K2NaScF6, (100) film, about 12 Å thick, with Cl for the outermost F by PBEsol → ionization potential 7.47 eV